Computed values

gaseous Ga(EtCp)Me2 (name: (ethylcyclopentadienyl)dimethylgallium) was studied in G0W0@ωB97X-D3(BJ)//ωB97X-D3(BJ), where its negative of the energy of occupied level 1 relative to vacuum, counted from the highest, degenerate levels grouped equals 8.1 eV.

Interstitial C in IrO2 [P42/mnm] (another low site, C takes a site of O and pushes that atom out, C next to 1 O, host O displaced off the lattice sites, 0.46 Å from the nearest ideal O site) was studied in DFT-r2SCAN, where its q_Bader(C) equals 0.60 e and its volume of the C atom's Bader basin equals 7.1 Å^3.

Within r2SCAN+rVV10, single-layer α-In2Se3-structured Ga2SeTe2 with atomic planes Se/Ga/Te/Ga/Te from the bottom up (reversed polarity (4-fold metal at top), cell clamped to the polar one (4-fold metal at bottom)) (remark: not checked against measurements; the polar form is unstable) is found to have an E_v relative to the top-surface vacuum level (maximum at k = 0.09 × ΓM from Γ) of -4.355 eV and a CB minimum w.r.t. the vacuum above the top surface (k at 0.91 of Γ→M) of -3.811 eV.

Within PBEsol ΔSCF on r2SCAN+rVV10 geometries, an N atom (bonded to 2 C and Zr, and to Zr of the surface; one of 2 alike) of intact adsorbed Zr(NMe2)4 on OH-terminated m-ZrO2(-111) (4.5 bridging OH nm⁻²) (surface coverage 0.75 nm⁻²) (remark: its lab check passed, but had no case like this; a bond of the surface opens) is found to have a N 1s BE (vs. E_vac of the adsorbate-free surface, one-point calibration to experiment) of 402.57 eV.

Within HISS, the (Zn_Ga–W_In) defect complex in IGZO [P2/m] (ordered-cation cell, In site, coordination number 6 (O), d_avg = 2.19 Å, M = 1 μB (q = +1), M = 2 μB (q = 0), metastable at q = +1) (remark: such values missed their lab check) is found to have a photoluminescence linewidth at 0 K for recombination of a valence-band hole with the defect in charge state 0 of 0.51 eV.

Within r2SCAN+rVV10//rev-vdW-DF2, Ta(CH3O)4(NH2)* dissociation into Ta(CH3O)4* + NH2* on the nitrogen-terminated (10-11) surface of ε-TaN (remark: this method puts whole depositions too far uphill; a bond is so stretched that an adsorbate may be little more than its pieces) is found to have a reaction energy with each species adsorbed separately of -1.38 eV.

the reaction HCN* → CN* + H* on Ir(111) precovered with 6.8 CN per nm² (1.03 nm² cell) was studied in optB88-vdW//rev-vdW-DF2 (remark: not checked against measurements; the layer rearranges into a higher form than its reference, and a lower one may exist; the search may have missed a lower arrangement of the layer), where its reaction energy with each species adsorbed separately equals 1.33 eV.

diffusion of the interstitial F along the Σ11 (113)[1-10] symmetric tilt grain boundary in fluorite CoSi2 was studied in DFT-PBEsol (remark: not checked against measurements; some host atoms leave their sites in the lowest form; not relaxed in its magnetic state), where its defect segregation energy, E_seg, from the CoSi2 bulk to the boundary (negative for attraction) equals -1.75 eV.